Simulation summary

Tl5Tm2Bi3Te10 [Cmcm, orthorhombic]
functional: hybrid DFT (HSE06)
remark: 4f levels left out
calculated band gap: 1.13 eV

Rb2PtH2 [I4/mmm]
functional: DFT (r2SCAN)
density: 5.26 g/cm³
cohesive energy: 2.73 eV/atom